DFT results

With vdW-DF-C09, we obtain for LiTaIrAl(1 1 0) surface (space group F-43m, cubic) (film thickness 6.5 Å) a theoretical E_g of 0.0 eV.
Calculations on CsCl-type RhZn(1 1 0) surface (film thickness 10.5 Å) with r2SCAN+SOC (remark: doubtful: the k-mesh, or the interpolation on it, may be too coarse) yield a near-Fermi-level density of states (DOS, window half-width ≈ 0.2 eV) of 0.736 states/eV per atom.
With PET-OMat-S+D3(BJ) (machine-learned potential), we obtain for Ge3Si(1 0 0) surface (space group P21/m, monoclinic) (H-terminated 13.7 Å slab) a surface energy γ relative to the bulk crystal and gas-phase H2 of 0.403 J/m^2.
With DFT-PBEsol, we obtain for Ca2LaN2 (space group R-3m, rhombohedral) an average volume per atom of 22 Å³/atom.
With DFT-PBEsol, we obtain for Ga3Al5Sb8 (space group R3m) a bulk modulus B_0 of 53 GPa.
Calculations on a Ga-on-B substitution in BaSrPt8B2 (space group P6/mmm, hexagonal) (1 out of 6) with DFT-HSE06 yield a near-Fermi-level density of states (DOS, window half-width ≈ 0.4 eV) of 0.356 states/eV per atom.
Calculations on a Si-on-As substitution (site 1 of 3) in Al5NAs3Sb (space group Cm, monoclinic) (1 out of 18) with BEEF-vdW (remark: doubtful: it includes the strain energy of another functional's geometry) yield a ΔE_sub of 1.5 eV.
Calculations on a neutral O vacancy in Ba2ZrFeO6 (space group I4/mmm) (30-atom cell) with DFT-r2SCAN yield a near-Fermi-level density of states (DOS, window half-width ≈ 0.4 eV) of 0.109 states/eV per atom, a spin polarization near the Fermi level of 98.82 %, a total magnetic moment per cell of 14 Bohr magnetons and a largest local magnetic moment (spin contribution) of 3.888 Bohr magnetons.
With PET-OMAD-S (machine-learned potential), we obtain for GaB4P4Sb (space group I-4, tetragonal) an enthalpy of formation of -0.2 eV atom⁻¹.
With DFT-r2SCAN, we obtain for Ba3SnN(11-20) surface (space group P63/mmc, hexagonal) (film thickness 15.1 Å) a near-Fermi-level density of states (DOS, window half-width ≈ 0.2 eV) of 0.882 states/eV per atom.
Calculations on Mg substituting for Zn in Sr2Ag3Zn (space group Fmmm) (1 in 6) with SOGGA yield a near-Fermi-level density of states (DOS, window half-width ≈ 0.4 eV) of 0.516 states/eV per atom.
With r2SCAN+SOC, we obtain for La2Au3AgAl4 (space group C222, orthorhombic) a near-Fermi-level density of states (DOS, window half-width ≈ 0.4 eV) of 0.493 states/eV per atom.
With DFT-HSE06, we obtain for Al2PSb (space group Cm, monoclinic) a theoretical largest energy gap near the Fermi level of 1.351 eV and a theoretical HOMO-LUMO gap of 1.351 eV.
Calculations on a Sn-on-In substitution in AgInGeS4 (space group I-4, tetragonal) (1 out of 5) with HISS yield a theoretical largest energy gap near the Fermi level of 1.493 eV, a theoretical HOMO-LUMO gap of 0.754 eV, a total magnetic moment per cell of 1 Bohr magnetons and a largest local magnetic moment (spin contribution) of 0.179 Bohr magnetons.
With MACE-MPA-0 (machine-learned potential), we obtain for LaAuO(11-20) surface (space group R-3m, rhombohedral) (film thickness 10.1 Å) a surface energy per unit area of 0.7 J/m^2.
With DFT-HSE06, we obtain for Mn2AgAl3 (space group P4/mmm, tetragonal) a magnetic moment per atom of 1.1 Bohr magnetons per atom.
With DFT (LDA), we obtain for Bi3AsSe3(0 1 0) surface (space group P21/m, monoclinic) (film thickness 10.5 Å) a theoretical direct gap E_g,dir of 0.304 eV.
Calculations on the neutral Zr self-interstitial in Hf4ZrS2Se8 (space group P3m1, trigonal) (supercell size: 45 atoms, reference: pure elements) with DFT-PBEsol (remark: doubtful: it includes the strain energy of another functional's geometry) yield an energy of formation of -1.2 eV.
With SOGGA11, we obtain for a Ca-on-Yb substitution (9-fold site) in Yb5Ag3 (space group Fmmm, orthorhombic) (1 out of 20) (remark: doubtful: it includes the strain energy of another functional's geometry) a ΔE_sub of 0.0 eV.
Calculations on LiSbO2 (space group P21/m, monoclinic) with DFT-PBEsol yield a lattice parameter a of 5.084 Å, a length of lattice vector b of 4.036 Å, a c lattice constant of 6.146 Å, a ρ of 4.645 g/cm3, a mean distance to the closest neighbouring atom of 1.928 Å and an interaxial angle β in the conventional cell of 114.4 deg.
Calculations on an Al-on-Sn substitution (site 4 of 7) in MgSn7O8 (space group I4mm, tetragonal) (1 out of 14) with TM (remark: doubtful: it includes the strain energy of another functional's geometry) yield a ΔE_sub of -1.1 eV.
Calculations on the (11-20) surface of MgTiN2 (space group R-3m) (7.5 Å film) with DFT (LDA) (remark: doubtful: it includes the strain energy of another functional's geometry) yield a surface energy per unit area of 2.9 J/m^2.
With OFR2, we obtain for a Sn-on-Al substitution (site 3 of 3) in NbIr4Al5 (space group P4/mmm, tetragonal) (1 out of 20) (remark: doubtful: it includes the strain energy of another functional's geometry) a ΔE_sub of 3.0 eV.
Calculations on Co2Ge(0 0 1) surface (space group P4/nmm, tetragonal) (film thickness 11.7 Å) with DFT-HSE06 yield a theoretical E_g of 0.0 eV. Measurements on bulk Co2Ge (hexagonal, P63/mmc) find a band gap of 0 eV (metallic, no gap).
Calculations on a (100) slab of SrMgPd (approximately 8 Å thick, with Si on the outermost Pd sites) with DFT-HSE06 yield a near-Fermi-level density of states (DOS, window half-width ≈ 0.2 eV) of 0.430 states/eV per atom.
With DFT-r2SCAN, we obtain for HfZrTi2Ni4Si4 (space group Cm, monoclinic) an enthalpy of formation of -0.3 eV atom⁻¹.
Calculations on VAlF5(0 0 1) surface (space group Immm, orthorhombic) (film thickness 7.6 Å) with PBEsol+U (remark: doubtful: it includes the strain energy of another functional's geometry) yield a surface energy per unit area of 1.0 J/m^2.
Calculations on the neutral Na self-interstitial in Na2MoF6 (space group P-31m, trigonal) (27-atom simulation cell) with DFT-r2SCAN yield a largest atomic shift in the host crystal of 1.957 Å.
Calculations on V6CoPd (space group Pm-3) with DFT-r2SCAN yield an average volume per atom of 13 Å³/atom.
Calculations on an atomically thin sheet of beta-As2Te3 (space group R-3m, rhombohedral) (N = 2 layers) with HISS+SOC yield an electron affinity (EA) of 4.3 eV.
Calculations on BiSbSSe2 (space group Pm, monoclinic) with r2SCAN+D3(BJ) yield a bulk modulus B_0 of 34 GPa.
Calculations on Mo2ReSe6 (space group Cm, monoclinic) with rVV10 yield an average volume per atom of 21 Å³/atom.